Computed values

With vdW-DF-cx, we obtain for Co2MnAl4 [I4mm] (remark: not the ground state; doubtful) a density of states within about 0.2 eV of the Fermi level of 0.655 states/eV per atom. With DFT (r2SCAN), we obtain for Eu2MnH6 [P-3m1] (on the lattice of Eu2MgH6) a density of states within about 0.2 eV of the Fermi level of 0.354 states/eV per atom, a spin polarisation near the Fermi level of 4.91 % and a largest spin moment on one atom of 6.589 μB. With hybrid DFT (HSE06), we obtain for VNi3Se4 [No. 111] (+2% (001) biaxial strain, out-of-plane dimension fixed) a density of states within about 0.2 eV of the Fermi level of 0.737 states/eV per atom, an energy relative to the unstrained cell of 3.547 meV/atom and a mean in-plane stress, positive in tension of 1.205 GPa. With mBEEF, we obtain for Tl2AgSb [No. 38] (under 0.5 GPa) a density of states within about 0.2 eV of the Fermi level of 0.316 states/eV per atom and a mean Fermi velocity of 7.987 10⁵ m/s.